First-principles data

Formula	Symmetry	System	Method	Remark	Result
(100) CaZrV$_{2}$O$_{8}$ surface	I$\bar{4}$m2	3.5 Å film	LDA+U	doubtful: it includes the strain energy of another functional's geometry	surface formation energy 0.85 J/m^2
PdCu$_{5}$Ag$_{3}$	Imm2	-	EAM (force field)	-	bulk modulus B 122 GPa